First-principles data

Nb$_{3}$MoRu$_{2}$ (Cmmm, no. 65) by PET-OMAD-S (machine-learned potential) -> frequency of the lowest Γ-point optical mode (negative values denote imaginary frequencies) 123.8 cm⁻¹
CsRbCu2BrCl3 (Cm) by DFT-PBEsol -> static dielectric constant ε$_{0}$ 7.9
Nb$_{2}$WAl$_{3}$ (R$\bar{3}$m, no. 166) by r²SCAN+SOC -> density of states N(E) averaged over approximately E$_{F}$ ± 0.2 eV 0.553 states/eV per atom
SiCN$_{2}$ (Pmn2$_{1}$, no. 31), (001) biaxial strain, ε = +1% by DD-r²SCANH -> calculated band gap E$_{g}$ 3.38 eV
YZrF$_{6}$ (Fm$\bar{3}$m, no. 225), [110] axis strained uniaxially by +1.5% by DFT-HSE06 -> frequency of the lowest Γ-point optical mode (negative values denote imaginary frequencies) 32.03 cm⁻¹
Ta$_{2}$AsP (R3m, no. 160) by DFT-r2SCAN -> enthalpy of formation -0.51 eV per atom
Ta$_{2}$MoCo (P4/mmm, no. 123) by vdW-DF-cx -> calculated band gap E$_{g}$ 0.00 eV
BaSe$_{2}$S (P$\bar{4}$2$_{1}$m, no. 113) by DFT-PBEsol -> m$_{h}$* (harmonic average over directions) 0.744 m_0, VRH shear modulus G 20.88 GPa, Hill Young's modulus E$_{H}$ 52.48 GPa, elastic tensor component C$_{11}$ 53.75 GPa, elastic tensor component C$_{12}$ 34.15 GPa
YCoNiB$_{2}$ (I$\bar{4}$m2, no. 119) by DFT-PBEsol -> enthalpy of formation -0.57 eV per atom
TaTiSi (P$\bar{6}$2m, no. 189) by DFT-HSE06 -> calculated band gap E$_{g}$ 0.00 eV
Sn$_{2}$O$_{3}$ (C2/m, no. 12), (001) biaxial strain, ε = +2% by r²SCAN+D3(BJ) (remark: without LO-TO splitting) -> maximum zone-center phonon frequency (no LO-TO splitting) 682 cm⁻¹
rhombohedral KNbO$_{3}$ (R3m, no. 160) by DFT-HSE06 -> calculated direct gap E$_{g}$,dir 4.407 eV
Y$_{2}$Ge$_{2}$O$_{7}$ (C2/m, no. 12) by mBEEF -> enthalpy of formation -2.94 eV per atom
Ge3SeS5 (P3m1), on the lattice of Pt3SeS5 by SG4 -> calculated band gap E$_{g}$ 0.00 eV
LiTaRuSi (F$\bar{4}$3m, no. 216) by DFT-PBEsol -> conduction-band effective mass 0.34 m_0
Hf$_{2}$CuAg (Cmm2, no. 35) by PET-MAD-S 1.6 (machine-learned potential) -> volume per atom 18.0 Å³ per atom
Al$_{4}$P$_{3}$Sb (Amm2, no. 38) by DFT-PBEsol -> longest Sb–X distance (X = first-shell neighbor) 2.579 Å
SrMgAgAl$_{2}$ (Imm2, no. 44) by DFT-r2SCAN -> intrinsic resistivity at 300 K 14.7 μΩ·cm
chalcopyrite CuBS$_{2}$, (110) biaxial strain, ε = +1% by DFT-r2SCAN (remark: without LO-TO splitting) -> maximum zone-center phonon frequency (no LO-TO splitting) 648 cm⁻¹
perovskite BiInO$_{3}$ (Pna2$_{1}$, no. 33) by HSE06+BSE -> electron–hole binding energy of the lowest direct excitonic state 0.412 eV, optical gap (lowest bright exciton) 3.928 eV, n at 589 nm including e–h interaction 2.572
CuSiPS (R3m), on the lattice of CuSiAsS by AM05 -> calculated band gap E$_{g}$ 0.23 eV
YAgSSe (Cmm2, no. 35) by DFT-r2SCAN -> m$_{h}$* (harmonic average over directions) 0.601 m_0, energy difference ΔE with respect to the P21 phase 0.45 meV per atom
Sn4Se5 (I4/m), on the lattice of Sn4S5 by DFT-r2SCAN -> density of states N(E) averaged over approximately E$_{F}$ ± 0.2 eV 0.381 states/eV per atom
Cs$_{2}$MgI$_{2}$Cl$_{2}$ (I4/mmm, no. 139), [100] axis strained uniaxially by -1.5% by DFT-HSE06 -> calculated direct gap E$_{g}$,dir 4.483 eV, strain-induced change in total energy 0.475 meV per atom, uniaxial stress σ (positive in tension) -0.271 GPa
Ga4PAs2Sb (R3m) by DFT (LDA) (remark: doubtful: it includes the strain energy of another functional's geometry) -> enthalpy of formation -0.25 eV per atom
LaYTl$_{2}$S$_{4}$ (P2/m, no. 10), (001) biaxial strain, ε = +2.4% by DFT-r2SCAN -> strain-induced change in total energy 8.527 meV per atom, average in-plane stress (tensile positive) 1.999 GPa
MgLi$_{2}$SiTe$_{4}$ (I$\bar{4}$2m, no. 121), [100] axis strained uniaxially by -1% by DFT-PBEsol -> strain-induced change in total energy 0.178 meV per atom, uniaxial stress σ (positive in tension) -0.190 GPa
perovskite LiNiH$_{3}$ by DFT-PBEsol (remark: without LO-TO splitting) -> maximum zone-center phonon frequency (no LO-TO splitting) 1772 cm⁻¹
lithium niobate-type MgTiO$_{3}$, (10$\bar{1}$0) biaxial strain, ε = +2% by rigid-ion Morse (force field) -> strain-induced change in total energy 9.073 meV per atom, average in-plane stress (tensile positive) 6.876 GPa
Ge$_{5}$C (P2$_{1}$, no. 4), [010] axis strained uniaxially by +4.5% by DFT-HSE06 -> volume per atom 17.4 Å³ per atom
AlGa$_{3}$As$_{2}$Sb$_{2}$ (C2, no. 5) by DFT-PBEsol -> m$_{h}$* (harmonic average over directions) 0.081 m_0, VRH shear modulus G 35.71 GPa, Hill Young's modulus E$_{H}$ 89.46 GPa, highest Gamma-point phonon wavenumber of the calculated cell 343.1 cm⁻¹, enthalpy of mixing ΔH$_{mix}$ from the I$\bar{4}$2d end members Al$_{2}$AsSb and Ga$_{2}$AsSb 3.067 meV per atom, isotropic Poisson ratio (VRH) 0.253
PtCuAl$_{2}$ (Cm, no. 8) by SevenNet-0 (machine-learned potential) -> frequency of the lowest Γ-point optical mode (negative values denote imaginary frequencies) 95.14 cm⁻¹